We ran hybrid DFT (HSE06) on Sc on In's site next to a vacancy of In in bixbyite In2O3 in Ia-3 (in the lowest form on its migration path) (remark: a rival form or path lies close; not checked against measurements) and found that its lowest principal value of the elastic dipole tensor for q = -3, EF = E_VBM (positive = expansive) is 4.9 eV, its second-largest principal value of the elastic dipole tensor Pij at q = -3 with the Fermi level at the valence band edge (positive sign for expansion) is 6.5 eV and its P1 in the -3 charge state for EF = Ev (elastic dipole principal values ordered P1 ≥ P2 ≥ P3, positive for dilatation of the crystal) is 11.5 eV. We ran DFT (r2SCAN) on an O atom (bonded to 2 In and 2 Zn; 2.90 Å from the defect) at an O vacancy with one H 3.9 Å away (charge -1; as H on metal; the missing O was bonded to 1 In and 3 Zn; the metals nearest to the vacant site are In at 1.7 Å, Zn at 1.8 Å, In at 2.4 Å, In at 2.5 Å and Zn at 3.2 Å) in amorphous In-Zn oxide (In:Zn = 1:2) (remark: not checked against measurements; a learned potential made the glass; it may ionize in a larger cell; metals trap two of the electrons, and in HSE06 such forms are almost never as stable as charge +1; includes a lasting rearrangement of the glass; without the cell's charged background, about 0.2 eV higher per unit of positive charge; with the core hole its sign may differ) and found that its O 1s XPS binding energy shift (initial-state approximation) referenced to the mean of all O sites in the defect-free film is 0.37 eV and its initial-state ΔBE(O 1s) vs. the same atom without the defect is 0.28 eV.